Simulation summary

α-Al2O3 (R-3c), Mg on Al's site next to Y on Al's site, charge +1, spin 1, about C1 symmetry, nucleus: O with 3 Al at 1.89 to 1.95 Å, 1 O at 2.16 Å and 1 Mg at 2.41 Å, 2.76 Å from the atom with the most spin; DD-PBE0 on HSE06 geometries; isotropic hyperfine interaction with the oxygen-17 nucleus -33.1 MHz; ¹⁷O anisotropic hfi parameter (A∥ − a)/2 -51.4 MHz; oxygen-17 quadrupole coupling constant (QCC) -10.2 MHz; N↑ − N↓ in the atom's Voronoi cell 0.639 electrons
m-HfO2, defect pair of Al at the Hf position and Sn at the Hf position, charge 0, spin 1/2, about C1 symmetry, nucleus: O with 3 Hf at 2.03 to 2.16 Å, 2.92 Å from the atom with the most spin; r2SCAN on HSE06 geometries (remark: a lower, rearranged state exists; in a test radical the isotropic part was over 25% off the all-electron value); isotropic hyperfine interaction with the oxygen-17 nucleus -6.38 MHz; ¹⁷O anisotropic hfi parameter (A∥ − a)/2 -6.13 MHz
beta-Ga2O3 (C2/m, No. 12), defect pair of Li at the Ga position and Zn at the Ga position, charge 0, spin 1/2, on the Ga site with 4 O at a mean 1.84 Å and the Ga site with 4 O at a mean 1.84 Å, about C1 symmetry, nucleus: O with 2 Ga at 1.87 to 1.98 Å and 1 Li at 1.93 Å, with the most spin; PBEsol on HSE06 geometries; isotropic hyperfine interaction with the oxygen-17 nucleus -49.2 MHz; ¹⁷O anisotropic hfi parameter (A∥ − a)/2 -82.5 MHz; oxygen-17 quadrupole coupling constant (QCC) -5.75 MHz; N↑ − N↓ in the atom's Voronoi cell 0.532 electrons
bixbyite Y2O3, defect pair of F at the O position and F at the O position, charge -1, spin 1/2, about C1 symmetry, nucleus: O with 4 Y at 2.22 to 2.28 Å, 3.97 Å from the atom with the most spin; r2SCAN on HSE06 geometries (remark: in a test radical the isotropic part was over 25% off the all-electron value); isotropic hyperfine interaction with the oxygen-17 nucleus -16.1 MHz; ¹⁷O anisotropic hfi parameter (A∥ − a)/2 -3.82 MHz